DFT results

Within DFT-PBEsol, rocksaline MgMoN<sub>2</sub> is found to have a mass per unit volume of 6.44 g cm⁻³ and an energy relative to the most stable decomposition products of -253 meV atom⁻¹. Within RPBE, Mg<sub>7</sub>In<sub>2</sub>(11-3) surface (space group C2/m) (remark: on (11−3), O next to Mg, H to In) is found to have a DFT-RPBE H<sub>2</sub>O dissociation barrier starting from the gas-phase molecule of 0.35 eV, a dissociation barrier of adsorbed H<sub>2</sub>O (RPBE) of 0.65 eV and a DFT-RPBE transition state energy for dissociative chemisorption of H<sub>2</sub>O of 0.35 eV. SrInBi (space group Pnma) was studied in r2SCAN+rVV10, where its E<sub>form</sub> equals -0.7 eV/atom. Within DFT-r2SCAN, Ca<sub>4</sub>Ni<sub>3</sub>C<sub>5</sub> (space group C2/m) is found to have a shear modulus of elasticity of 35 GPa and a Young's modulus (Y) of 94 GPa. Within r2SCAN+rVV10, Mn<sub>7</sub>GeN<sub>2</sub> (space group P4/mmm) is found to have an E<sub>form</sub> of -0.4 eV/atom. Bi<sub>6</sub>SbO<sub>12</sub> (space group R-3) was studied in DFT-PBEsol, where its calculated energy gap equals 0.0 eV. Within DFT-r2SCAN, NiPdSi<sub>2</sub> (space group P2<sub>1</sub>/m) is found to have an E<sub>form</sub> of -0.5 eV/atom. Within DFT-r2SCAN, Ni<sub>3</sub>In(221) surface (space group Pm-3m) is found to have an E<sub>vac</sub> − E<sub>F</sub> of 4.4 eV. Zn<sub>3</sub>PI<sub>2</sub>Br (space group Pm) was studied in G0W0 from r2SCAN, where its calculated G₀W₀ gap equals 3.11 eV. Within DFT-HSE06, Sr<sub>3</sub>CaHf<sub>4</sub>O<sub>12</sub> (space group Pm) is found to have a calculated smallest valence-to-conduction band separation at the same k-point of 5.92 eV and a calculated band gap with SOC of 5.83 eV. stannite CuZn<sub>2</sub>InS<sub>4</sub>(110) surface (space group I-42m) was studied in r2SCAN+rVV10, where its χ (semilocal DFT) equals 4.22 eV and its semilocal ionization energy equals 5.52 eV. The (201) surface of W3B2 (space group P4/mbm) was studied in BEEF-vdW, on RPBE's structures, where its ΔE<sub>ads</sub> of H* (DFT, BEEF-vdW) equals -0.59 eV. CsSbTeO6 (space group Imma) was studied in DFT-r2SCAN, where its shear modulus of elasticity equals 90 GPa and its Young's modulus (Y) equals 220 GPa. Within r2SCAN+rVV10, a (201) slab of NbIrTe<sub>4</sub> (niobium iridium tetratelluride) (space group P2/m) (remark: perhaps lowered by a distortion) is found to have a surface energy of 0.1 J m-2. The (10-10) surface of Ta2AlC (space group P63/mmc) was studied in DFT (LDA), where its surface energy equals 2.5 J m-2. MgIn2S4 (space group R-3m) was studied in DFT-HSE06, where its calculated smallest valence-to-conduction band separation at the same k-point equals 1.97 eV and its calculated band gap with SOC equals 1.93 eV. Gd<sub>2</sub>Co<sub>2</sub>Al (space group Immm) was studied in DFT-r2SCAN, where its mass per unit volume equals 7.94 g cm⁻³, its energy relative to the most stable decomposition products equals 32 meV atom⁻¹, its crystal binding energy relative to isolated atoms equals 4.45 eV/atom and its DOS at E<sub>F</sub> equals 0.76 per eV per atom. Ti<sub>5</sub>Nb<sub>2</sub>O<sub>14</sub> (space group P4<sub>2</sub>/mnm) was studied in DFT-r2SCAN (remark: the magnetic order is undecided), where its magnetic moment per atom equals 0.1 μB per atom. Rh2O3(II)-type gallia was studied in r2SCANh, where its calculated smallest valence-to-conduction band separation at the same k-point equals 4.42 eV, its calculated band gap with SOC equals 4.26 eV, its mass per unit volume equals 6.71 g cm⁻³ and its energy relative to the most stable decomposition products equals 81 meV atom⁻¹. In experiments on Ga2O3 (hexagonal), the density is 6440 kg/m³. In experiments on Ga2O3 (β, C2/m), the smallest direct gap is 4.9 eV (ARPES) and the band gap is 4.8 eV (298 K). The (201) surface of L10 MnGa (space group P4/mmm) was studied in DFT-r2SCAN, where its surface energy equals 1.4 J m-2. A neutral Mn vacancy defect (Vac_Mn) in MnH₂P₂O₇ (space group C2/c) (Mn-rich limit) was studied in r2SCAN+U, where its formation energy E<sub>f</sub> equals 6.7 eV. Within the study of adsorption in BEEF-vdW (on RPBE's structures), the (10-10) surface of Ni2Ta9S6 (space group P-62m) is found to have a BEEF-vdW ensemble spread of the H* binding energy of 0.12 eV. Within r2SCANh, SrMg<sub>15</sub>C<sub>8</sub> (space group F-43m) is found to have a magnetic moment per atom of 0.0 μB per atom. Within r2SCAN+D4, Ge<sub>2</sub>SeS (space group P2<sub>1</sub>/m) is found to have an area-normalized exfoliation energy of 27.1 meV Å⁻² and an E<sub>exf</sub> (no vdW term) of 13.31 meV Å⁻².